| crystal | space group | case | method | remark | substitution energy [eV] |
|---|---|---|---|---|---|
| hafnium niobium carbide (HfNb3C4) | R-3m | Y_Hf center, 1 out of 4 | r²SCAN | - | 1.58 |
| thallium scandium sulfide (TlScS2) | P6_3/mmc | Cd_Sc center, doped at 1 in 8, biaxially strained by +1% in the (0001) plane | r²SCAN | - | 5.00 |
| Sc4In3N7 | P-1 | Se substituting for N (next to 3 In and 3 Sc), 1 in 14 | PBEsol | - | 2.84 |
| rhombohedral lanthanum gallium oxide | - | Si_Ga center, 1 out of 6 | PET-OMat-S+D3(BJ) (machine-learned potential) | - | -1.47 |
| Heusler LiAg2Sn | - | In_Sn center, 1 out of 8 | PBE | doubtful: it includes the strain energy of another functional's geometry | -0.02 |
| indium aluminum carbide (InAl3C3) | P-6m2 | Sn_In center, 1 out of 4 | PBEsol | - | -0.08 |
| BaInBO3F2 | P-62c | Be substituting for B, 1 in 6 | PBEsol | - | 3.37 |
| TiTaRu2 intermetallic | P4/mmm | Zr_Ti center, 1 out of 8 | r²SCAN | - | 0.51 |
| hafnium titanium molybdenum silicide (Hf2TiMoSi4) | Pm | Sn_Si center (site 4 of 4), 1 out of 16 | SevenNet-l3i5 (machine-learned potential) | - | 2.16 |
| TiMoS2Te2 | P-6m2 | P substituting for S, 1 in 8 | rev-vdW-DF2 | - | 1.12 |
| HfSn3O8 | P2/m | Ga substituting for Sn (site 2 of 2), 1 in 6 | PET-MAD-S 1.6 (machine-learned potential) | - | 1.79 |
| NiCo2S4 (nickel cobalt sulphide) | I4_1/amd | Cr_Ni center, 1 out of 4 | r²SCAN | doubtful: it includes the strain energy of another functional's geometry | 0.09 |
| indium gallium phosphide (In3GaP4) | Amm2 | Sn_Ga center, doped at 1 in 4, biaxially strained by -0.75% in the (001) plane | PET-OMat-S (machine-learned potential) | - | 0.87 |
| Cd2Al5 intermetallic | I4/mmm | Ga_Cd center, 1 out of 10 | revPBE+D3(BJ) | doubtful: it includes the strain energy of another functional's geometry | -0.30 |
| Zr5Al2C3 | C2/m | W substituting for Zr (site 3 of 3), 1 in 15 | PET-MAD-S 1.6 (machine-learned potential) | - | 1.07 |
| ScNbO4 (scandium orthoniobate) | Pmc2_1 | Zr_Nb center, 1 out of 4 | PET-OMat-S (machine-learned potential) | - | -0.73 |
| CdCr2Se4 (cadmium selenochromite) | I4_1/amd | Pb_Cr center, 1 out of 8 | PBEsol | - | 0.76 |
| hafnium tungsten aluminum carbide (Hf3WAl2C2) | P3m1 | P_C center (next to 3 Hf and 3 W), 1 out of 8 | PBEsol | - | 0.96 |
| cubic strontium dichloride | - | Lu_Sr center, 1 out of 16 | PBE | - | 3.76 |
| lead tin sulfide (Pb3SnS4) | P4/mmm | In_Sn center, 1 out of 4 | PBEsol | - | 0.27 |
| Ge7C | P-43m | As_C center, 1 out of 4 | MACE-MPA-0 (machine-learned potential) | - | -2.10 |
| tetragonal WSi2 | I4/mmm | V substituting for W, under -2.4% of biaxial strain in the (001) plane, 1 in 9 | PBE | - | -0.57 |
| calcite-type indium(III) borate | R-3c | Hg_B center, 1 out of 8 | r²SCAN | - | 10.09 |
| hafnium tungsten carbide (Hf4WC5) | R-3m | Ti_Hf center (site 1 of 2), 1 out of 12 | r²SCAN | doubtful: it includes the strain energy of another functional's geometry | 0.29 |